TiZr2N3 (P-3m1) by PBE → density of electronic states g(E) within roughly 0.2 eV on either side of the Fermi level 0.343 states/eV per atom
PtNiSi2 (P4mm), +1% uniaxial strain along [100] by LDA → density of electronic states g(E) within roughly 0.2 eV on either side of the Fermi level 0.270 states/eV per atom, mean carrier speed at the Fermi energy 5.560 10⁵ m/s
Bi2RuFeO6 (P4/mmm), at 8 GPa by PBE+U → density of electronic states g(E) within roughly 0.2 eV on either side of the Fermi level 0.340 states/eV per atom, spin polarisation in the vicinity of the Fermi level -26.02 %, maximum site-projected spin moment 4.277 μB
CdCuMg$_{2}$ (Fm$\bar{3}$m) by LDA → density of electronic states g(E) within roughly 0.2 eV on either side of the Fermi level 0.277 states/eV per atom, mean carrier speed at the Fermi energy 12.28 10⁵ m/s, shear modulus (VRH average) 25.56 GPa, polycrystalline Young's modulus (Hill) 68.43 GPa, c$_{11}$ 80.54 GPa, c$_{12}$ 65.74 GPa
InCaGe (P$\bar{6}$2m) by r2SCAN (remark: doubtful) → density of electronic states g(E) within roughly 0.2 eV on either side of the Fermi level 0.302 states/eV per atom
Co$_{3}$Ru$_{3}$WTa (P4mm), +1.5% biaxial strain parallel to (001) by revTPSS → density of electronic states g(E) within roughly 0.2 eV on either side of the Fermi level 0.854 states/eV per atom, strain energy 6.879 meV atom⁻¹, mean in-plane stress σ$_{∥}$ (positive = tensile) 5.716 GPa
InNi$_{2}$Sb (Pmn2$_{1}$), strained +1.8% in shear between [001] and [010] by PBEsol (remark: doubtful: the k-mesh, or the interpolation on it, may be too coarse) → density of electronic states g(E) within roughly 0.2 eV on either side of the Fermi level 0.381 states/eV per atom
NbZrBa$_{2}$O$_{6}$ (P4/mmm) by PBE → density of electronic states g(E) within roughly 0.2 eV on either side of the Fermi level 0.215 states/eV per atom
SnReS3Se (P3m1) by r2SCAN → density of electronic states g(E) within roughly 0.2 eV on either side of the Fermi level 0.414 states/eV per atom
CoMoWB$_{2}$ (Cmmm) by PBE → density of electronic states g(E) within roughly 0.2 eV on either side of the Fermi level 0.636 states/eV per atom
CsCl-type RhY, under an applied pressure of 4 GPa by PW91 (remark: doubtful) → density of electronic states g(E) within roughly 0.2 eV on either side of the Fermi level 0.532 states/eV per atom, mean carrier speed at the Fermi energy 4.853 10⁵ m/s
SbGaAl2N4 (P-42m) by SCAN → density of electronic states g(E) within roughly 0.2 eV on either side of the Fermi level 0.246 states/eV per atom
ScBa$_{6}$Na (P$\bar{6}$m2) by SCAN → density of electronic states g(E) within roughly 0.2 eV on either side of the Fermi level 1.853 states/eV per atom
Co$_{4}$Ru$_{5}$V (P4/mmm) by r2SCAN → density of electronic states g(E) within roughly 0.2 eV on either side of the Fermi level 1.099 states/eV per atom, spin polarisation in the vicinity of the Fermi level -4.53 %, maximum site-projected spin moment 2.030 μB
V$_{2}$CuAuSe$_{4}$ (P$\bar{6}$m2) by PBE → density of electronic states g(E) within roughly 0.2 eV on either side of the Fermi level 0.511 states/eV per atom
PbVS$_{2}$ (P6$_{3}$/mmc) by PBEsol (remark: doubtful) → density of electronic states g(E) within roughly 0.2 eV on either side of the Fermi level 0.353 states/eV per atom